Computed values

We ran SCAN on Ti_Pt in CaF2-type PtAl₂ (1/8 substitution) and found that its electronic density of states near the Fermi level (within about 0.4 eV) is 0.464 states/eV per atom.
When V_Au⁰ (site 1 of 3) in Sr₂Au₄InSi₃ (No. 115) (cell size N_atoms = 30) is calculated with optPBE-vdW, the electronic density of states near the Fermi level (within about 0.4 eV) is 0.416 states/eV per atom.